Q: What does strained cells' stresses (r²SCAN) give for chalcopyrite BeP2Sn (temperature: 300, bands: hse06, carriers: holes, doping: 19)?
A: The longitudinal modulus M passed to AMSET is 153 GPa.

Q: What does strained cells' stresses (r²SCAN+rVV10) give for chalcopyrite ZnGeP2 (I-42d)?
A: The longitudinal modulus M passed to AMSET is 161 GPa.

Task: estimate the strained cells' stresses (r²SCAN) result for CuGaMg2Se4 (I-42m).
Answer: longitudinal modulus M passed to AMSET 87 GPa

Task: estimate the strained cells' stresses (r²SCAN) result for AgBO4Zn2 (I-42m).
Answer: longitudinal modulus M passed to AMSET 230 GPa

Task: estimate the strained cells' stresses (r²SCAN) result for GaLaTe2 (R-3m) (temperature: 900, bands: hse06, carriers: electrons, doping: 19).
Answer: longitudinal modulus M passed to AMSET 55 GPa

Q: What does strained cells' stresses (r²SCAN+rVV10) give for Hg3MgTe4 (P-43m)?
A: The longitudinal modulus M passed to AMSET is 59 GPa.

Q: What does strained cells' stresses (r²SCAN) give for Ag2MgGeS4 (P-42m)?
A: The longitudinal modulus M passed to AMSET is 84 GPa.

Task: estimate the strained cells' stresses (r²SCAN+rVV10) result for Cu2Te4Tl2Zr (C222).
Answer: longitudinal modulus M passed to AMSET 51 GPa

Task: estimate the strained cells' stresses (r²SCAN) result for perovskite BiInO3 (Pna2_1).
Answer: longitudinal modulus M passed to AMSET 169 GPa

Q: What does strained cells' stresses (r²SCAN+rVV10) give for Al4CdSSb4 (I-4) (temperature: 600, bands: hse06, carriers: holes, doping: 19)?
A: The longitudinal modulus M passed to AMSET is 94 GPa.

Task: estimate the strained cells' stresses (r²SCAN) result for Ag2Ga2S3Se (C2) (temperature: 600, bands: hse06, carriers: holes, doping: 19).
Answer: longitudinal modulus M passed to AMSET 90 GPa

Q: What does strained cells' stresses (r²SCAN+rVV10) give for Se4SnZr (Imm2) (temperature: 600, bands: hse06, carriers: holes, doping: 19)?
A: The longitudinal modulus M passed to AMSET is 49 GPa.

Q: What does strained cells' stresses (r²SCAN) give for BeCu2GeSe4 (I-4) (temperature: 600, bands: hse06, carriers: electrons, doping: 19)?
A: The longitudinal modulus M passed to AMSET is 121 GPa.

Task: estimate the strained cells' stresses (r²SCAN) result for Ag2HgS3SnTe (P1) (temperature: 600, bands: hse06, carriers: holes, doping: 19).
Answer: longitudinal modulus M passed to AMSET 65 GPa

Task: estimate the strained cells' stresses (r²SCAN) result for Ba3Mo2O9 (R-3c).
Answer: longitudinal modulus M passed to AMSET 113 GPa

Task: estimate the strained cells' stresses (r²SCAN+rVV10) result for Cu2Ga2Te3Se (C2).
Answer: longitudinal modulus M passed to AMSET 100 GPa

Q: What does strained cells' stresses (r²SCAN+rVV10) give for Ga4Sb2SnTe (I-42m)?
A: The longitudinal modulus M passed to AMSET is 92 GPa.

Task: estimate the strained cells' stresses (r²SCAN+rVV10) result for AsCuGa2Te2 (I-4m2) (temperature: 300, bands: hse06, carriers: holes, doping: 19).
Answer: longitudinal modulus M passed to AMSET 106 GPa

Q: What does strained cells' stresses (r²SCAN+rVV10) give for Cd4S2SeTe (I-42m)?
A: The longitudinal modulus M passed to AMSET is 74 GPa.

Q: What does strained cells' stresses (r²SCAN+rVV10) give for Cu3Ga3Se2Te4 (C2)?
A: The longitudinal modulus M passed to AMSET is 101 GPa.

Task: estimate the strained cells' stresses (r²SCAN+rVV10) result for CdMgSe2 (Pna2_1) (temperature: 600, bands: hse06, carriers: electrons, doping: 19).
Answer: longitudinal modulus M passed to AMSET 72 GPa

Task: estimate the strained cells' stresses (r²SCAN+rVV10) result for Hg3BeTe4 (I-42m) (temperature: 600, bands: hse06, carriers: holes, doping: 19).
Answer: longitudinal modulus M passed to AMSET 71 GPa

Task: estimate the strained cells' stresses (r²SCAN) result for CaO4W (I4_1/a).
Answer: longitudinal modulus M passed to AMSET 136 GPa

Q: What does strained cells' stresses (r²SCAN+rVV10) give for rocksalt MgS (Fm-3m)?
A: The longitudinal modulus M passed to AMSET is 160 GPa.